First-principles data

DFT (PBE) run on ordered Ta₀.₅Nb₀.₅P(010) (#44), film thickness 5.0 Å finished: E_surf = 2.71 J/m²
DFT (PBE) run on LiGaSSe (Pmn21), (100) surface, 9.7 Å film (remark: doubtful: it includes the strain energy of another functional's geometry) finished: E_surf = 0.28 J/m²
SevenNet-l3i5 (machine-learned potential) run on Mg₂SnS₃(010) (#71), film thickness 8.2 Å finished: E_surf = 0.20 J/m²
PET-MAD-S 1.6 (machine-learned potential) run on Zr₂CN(112̄0) (#166), film thickness 8.2 Å finished: E_surf = 3.23 J/m²